{"formula": "InAlPSb", "sg": "No. 156", "xc": "PET-OMat-S (machine-learned potential)", "elastic constant C44 [GPa]": 19.41}
{"formula": "SrMnSi2", "sg": "No. 139", "xc": "MACE-MPA-0 (machine-learned potential)", "elastic constant C44 [GPa]": 32.64, "Poisson's ratio (Hill average)": 0.296, "longitudinal speed of sound in a polycrystal [km/s]": 5.112, "transverse speed of sound in a polycrystal [km/s]": 2.750, "elastic Debye temperature [K]": 332.6}